Computed values

- ordered Hf$_{0.25}$Zr$_{0.75}$O$_2$ [Pmm2, no. 25]: DFT (PBE) enthalpy of formation -3.31 eV atom⁻¹
- CoPtNi$_2$ [P2/m, no. 10]: MACE-MPA-0 (machine-learned potential) enthalpy of formation -0.03 eV atom⁻¹
- B$_2$Al$_4$NAs$_5$ [P3m1, no. 156]: DFT (PBE) (remark: doubtful: it includes the strain energy of another functional's geometry) enthalpy of formation 0.13 eV atom⁻¹
- BaSbBr [Fmmm, no. 69]: SevenNet-0 (machine-learned potential) enthalpy of formation -1.36 eV atom⁻¹
- rock-salt SnAs [Fm-3m]: DFT (PBE) enthalpy of formation -0.06 eV atom⁻¹
- ordered Ge$_{0.5}$Si$_{2.5}$N$_4$ [I-4, no. 82]: DFT-LDA (remark: doubtful: it includes the strain energy of another functional's geometry) enthalpy of formation -1.35 eV atom⁻¹
- c-boron nitride: DFT-LDA enthalpy of formation -1.64 eV atom⁻¹ [experimental value: formation enthalpy = -266.8 kJ/mol (cubic (c-BN), 298 K, fluorine combustion calorimetry)]
- CaPbTi$_2$S$_6$ [P4/mmm, no. 123]: PET-OMat-S (machine-learned potential) enthalpy of formation -1.06 eV atom⁻¹
- Sb$_2$MnO$_5$ [Cmc2$_1$, no. 36]: PBE+U enthalpy of formation -1.69 eV atom⁻¹
- LaScAl$_2$O$_6$ [R32, no. 155]: MACE-MPA-0+D3(BJ) (machine-learned potential) enthalpy of formation -3.46 eV atom⁻¹
- Ti$_2$GaP$_3$ [P-6m2, no. 187]: DFT (PBE) (remark: doubtful: it includes the strain energy of another functional's geometry) enthalpy of formation -0.63 eV atom⁻¹
- dimercury diiodide (HgI) [Fm-3m, no. 225]: DFT-LDA (remark: doubtful: it includes the strain energy of another functional's geometry) enthalpy of formation -0.32 eV atom⁻¹ [experimental value: Hg2I2 (I4/mmm): formation enthalpy = -28.88 kcal/mol, or -0.3131 eV/atom (298 K)]